| crystal | space group | case | method | result |
|---|---|---|---|---|
| YAG (Y3Al5O12) | Ia-3d | Y-site Re | DD-RSH-CAM | dNN(Re–O) at q = +4 1.99 Å; off-center displacement of Re (charge state +4) 0.02 Å; dNN(Re–O) at q = +3 2.02 Å; off-center displacement of Re (charge state +3) 0.00 Å; dNN(Re–O) at q = +2 2.10 Å; off-center displacement of Re (charge state +2) 0.00 Å |
| tetragonal PbTiO3 | P4mm | Re on Ti's site | HSE06 | dNN(Re–O) at q = 0 1.92 Å; off-center displacement of Re (charge state 0) 0.30 Å |